Computed values

EAM (force field) gives TaCuAl (Imma) (remark: doubtful: it relaxed to a cell whose proportions differ from the given one's by over 8%) a compression modulus of 122 GPa. PET-OMat-S (machine-learned potential) gives Si6GeCSn4 (C2) a compression modulus of 69 GPa. PBEsol predicts that In2Ga3AlP6 (P3m1) has a compression modulus of 77 GPa. PET-OMat-S (machine-learned potential) predicts that CuAl4Si (R-3m) has a compression modulus of 80 GPa.